Simulation summary

r2SCAN+rVV10//rev-vdW-DF2 predicts that the reaction Al(CH3)Br* → AlBr* + CH3* on Mo(321) (remark: this method puts whole depositions too far uphill) has a Δ_rE for separately adsorbed species of -0.94 eV.
PBE0-D3(BJ) on r2SCAN+rVV10 geometries predicts that the reaction Si-CH3 + CH3OH → Si-OCH3 + CH4 of one molecule with one Si-CH3 bond in methyl-terminated OSG (SiCOH) with Me/Si ≈ 0.67 (Si27C18O45H54 cell) (one representative site, d(Si–C) = 1.83 Å, attacked Si bound to 3 O + 1 C, leaving C to 3 H + 1 Si, ∠Si–C–X = 109°, 111°, 112°) (remark: the same calculation in r2SCAN+rVV10 missed its lab check on reaction energies; the glass is a bond-switching model) has a reaction energy (relative to the gas-phase molecule and pristine glass, by-product in the gas phase, negative if exothermic) of -1.16 eV.
rev-vdW-DF2//r2SCAN+rVV10 predicts that the etch step (*N)2SiF2 + H2O(g) → (*N)SiF2(OH) + *NH (H2O breaking the Si-N back bond; once the site has reacted with 1 HF; the site also has a dative bond to *NH2) on β-Si3N4(0001) surface with 6.0 OH groups and 6.0 NH groups per nm² (simulation box with 1.50 nm² in-plane area) (remark: not checked against measurements; other bonds change too; the surface is metastable, as it has a lower form) has a reaction energy from separated reactants to product at the most favorable site found of -1.34 eV.
r2SCAN+rVV10//rev-vdW-DF2 predicts that the reaction AlHF2* → AlF2* + H* on Ir(111) (remark: this method puts whole depositions too far uphill; a bond is so stretched that an adsorbate may be little more than its pieces) has a Δ_rE for separately adsorbed species of 0.17 eV.
r2SCAN+rVV10 gives the reaction O-H* + O-Si(nPr)Cl2* → (O)2Si(nPr)Cl* + HCl (later ligand exchange; following O-H* + Si(nPr)Cl3 → O-Si(nPr)Cl2* + HCl; the grafted Si is bonded to one O of the surface) on amorphous SiO2 with 4.1 OH/nm² (slab model with a 1.45 nm² lateral cell) (remark: not checked against measurements; one patch of a glass that a learned potential made) a reaction energy to the separated products of 0.58 eV, a reaction energy with products still adsorbed of 0.27 eV and an energy needed to release the adsorbed product into the gas phase of 0.30 eV.
HSE06-D3(BJ)//r2SCAN+rVV10 gives the reaction MoO2Cl2 → MoO2Cl* + Cl* (opening one of the surface's Si-Si bonds) on Si(100) (2×1) reconstructed surface with every dimer atom capped by one H (1.18 nm² of surface per supercell) (remark: not checked against measurements; other bonds change too) an energy of the adsorbed products relative to the separated reactants of -0.30 eV.
optB88-vdW//rev-vdW-DF2 predicts that the splitting of adsorbed CO into carbon and oxygen adatoms on the (111) surface of rhodium precovered with 6.0 CO per square nanometer (slab area 1.01 × 10⁻¹⁴ cm² per cell) (remark: not checked against measurements) has a Δ_rE for separately adsorbed species of 1.42 eV.
rev-vdW-DF2//r2SCAN+rVV10 predicts that the etch step *Cu + *I → CuI(g) (the Cu is an adatom, and takes I from the terrace) on Cu(111) with 1.1 I per nm² on its terrace (0.88 nm² cell) (remark: not checked against measurements) has a reaction energy to the separated products of 2.50 eV, a ΔE_rxn (to adsorbed products) of -0.08 eV and an energy of the desorbed gaseous product relative to its adsorbed state of 2.58 eV.
RPBE//rev-vdW-DF2 gives the SiI3* → SiI2* + I* step on ruthenium/silicon-terminated CsCl-type RuSi(110) (remark: not checked against measurements) a Δ_rE for separately adsorbed species of 0.29 eV.
r2SCAN+rVV10//rev-vdW-DF2 predicts that the reaction star-C4* → CCC* + C* on Al/Ni-terminated NiAl(110) (star-C4: three bare carbon atoms around a fourth) (remark: not checked against measurements) has a Δ_rE for separately adsorbed species of -1.51 eV.
optB88-vdW//rev-vdW-DF2 gives *Mo(NH2)(CO) → *Mo(CO) + *NH2 on β-Mo2N(001) (Mo/N-terminated) (remark: this method puts whole depositions too far uphill) a Δ_rE for separately adsorbed species of 0.71 eV.
r2SCAN+rVV10 gives the reaction [C2H5O]* + MoCl5 → Cl* + [C2H5O]MoCl4* at a full inhibitor layer of ethanol (bound by EtOH → C2H5O* + ½ H2; 6.7 per nm²), less one molecule per cell, on bare (110) face of tungsten (1.48 nm² of surface per supercell) (remark: not checked against measurements; the reference layer relaxed to a lower form; the separated products may be too high) an energy of the separated products relative to the separated reactants of -0.53 eV.
optB88-vdW//rev-vdW-DF2 gives the reaction cyclo[C(CH2CH3)CH2CHCHCHCH]* → PhEt* + H* on Ru(0001) (PhEt: ethylbenzene) (remark: not checked against measurements) a Δ_rE for separately adsorbed species of -0.59 eV.
RPBE//r2SCAN+rVV10 gives the reaction GaCl3(g) → GaCl2* + Cl* (dissociative adsorption) at the two atoms of one dimer (bare Ge and bare Ge) on otherwise hydrogen-covered silicon (001)-(2×1) surface (slab model with a 2.36 nm² lateral cell) (remark: not checked against measurements) a reaction energy at the most stable site found, from separated reactants to product of -1.29 eV.
r2SCAN+rVV10//rev-vdW-DF2 predicts that RuO(OH)* + H* → RuO* + H2O* on Al-terminated RuAl(100) (remark: this method puts whole depositions too far uphill) has a Δ_rE for separately adsorbed species of 1.10 eV.
rev-vdW-DF2 gives *CHNH → *HCN + *H on TaSi2(10-12) (Si-terminated) (remark: not checked against measurements) a Δ_rE for separately adsorbed species of -0.06 eV.
PBE0-D3(BJ) on r2SCAN+rVV10 geometries predicts that the reaction Si-O + HF → Si-F + H-O of one molecule with one Si-O bond in a-Zn2SiO4 (one typical bond, r(Si–O) = 1.61 Å, CN(attacked Si) = 4 O, CN(leaving O) = 1 Si + 2 Zn, θ at O = 130°, 139° relative to the bond) (remark: the same calculation in r2SCAN+rVV10 missed its lab check on reaction energies; a learned potential made the glass; other bonds change too; the search is unsure in glasses with a metal; the molecule splits at another bond first; the attacked bond doesn't fully break) has a ΔE_rxn (vs. free molecule + empty glass, negative = favourable) of -0.15 eV.
r2SCAN on r2SCAN+rVV10 geometries gives the reaction La-O + HF → La-F + H-O of one molecule with one La-O bond in a-La2O3 (one bond chosen for a low-lying TS, d(La–O) = 2.36 Å, ∠La–O–La = 106° and 106° from this bond, 6 O on the attacked La, 3 La on the leaving O) (remark: the same calculation in r2SCAN+rVV10 missed its lab check on reaction energies; a learned potential made the glass; other bonds change too; the search is unsure in glasses with a metal; the molecule falls apart with no barrier; the attacked bond doesn't fully break) a ΔE_rxn (vs. free molecule + empty glass, negative = favourable) of -2.42 eV.
optB88-vdW//r2SCAN+rVV10 gives the reaction O-H* + MoCp2H2 → O-MoH2(C5H5)* + CpH (MoCp2H2 = bis(cyclopentadienyl)dihydridomolybdenum) on amorphous Al2O3 with 7.2 OH per nm² (1.11 nm² cell) (remark: not checked against measurements; one patch of a glass that a learned potential made; the slab has a lower form) an energy of the adsorbed products relative to the separated reactants of -0.41 eV, an energy of the separated products relative to the separated reactants of 0.38 eV and an energy cost of desorbing the volatile by-product of 0.78 eV.
optB88-vdW//r2SCAN+rVV10 gives the reaction Hf(NEtMe)4 → HfC12H32N4(H)* (in which the surface's O-H bond parts, with what it took from the surface in brackets; Hf(NEtMe)4 = tetrakis(ethylmethylamido)hafnium) at a full inhibitor layer of trimethoxy(propyl)silane (bound by Si(nPr)(OMe)3 + H* → SiC5H13O2* + CH4O; 2.5 per nm²) on amorphous HfO2 with 6.7 OH/nm² (1.19 nm² of surface per supercell) (remark: not checked against measurements; one patch of a glass that a learned potential made; other bonds change too) an energy of the adsorbed products relative to the separated reactants of -0.14 eV.
rev-vdW-DF2 predicts that the reaction Ir(CH2CHCH2)(CO)3* + H* → Ir(CO)3* + CH3CHCH2* on Al/Ir-terminated IrAl(110) (remark: this method puts whole depositions too far uphill) has a Δ_rE for separately adsorbed species of -0.20 eV.
optB88-vdW//rev-vdW-DF2 predicts that the surface reaction CH2CHC_ads → CH2_ads + CHC_ads at the Co/Si-terminated (100) surface of CoSi (remark: not checked against measurements) has a Δ_rE for separately adsorbed species of 0.83 eV.
RPBE//rev-vdW-DF2 predicts that surface decomposition of SiCl2OH* to SiClOH* + Cl* on the Si termination of tetragonal-phase WSi2(112) (remark: not checked against measurements) has a Δ_rE for separately adsorbed species of -0.46 eV.
RPBE//rev-vdW-DF2 predicts that the surface reaction Al(C2H5)2_ads → Al(C2H5)_ads + C2H5_ads at the Al/Sc-terminated (111) surface of Al3Sc (remark: this method puts whole depositions too far uphill) has a Δ_rE for separately adsorbed species of 0.06 eV.